Simulation summary

Crystal & Symmetry & Functional & Result \\
\hline
tetragonal Ga₄SnSb₂Se & I4̄2m, tetragonal & derived from HSE06, and from the study of doping limits (r²SCAN+rVV10, against HSE06's band edges) & Fermi energy range ΔEF between the two doping limits 0.05 eV \\
monoclinic PdRh₂Te₆ & C2/m, monoclinic & r²SCAN+rVV10 & volume 24.4 Å³ per atom \\
triclinic Ba₇ZnW₈O₃₂ & P1, triclinic & DFT-r2SCAN & calculated band gap 4.57 eV \\
KSc4S6 & Cmcm & r²SCAN+rVV10 & shear modulus of elasticity 39 GPa; Young's modulus 98 GPa \\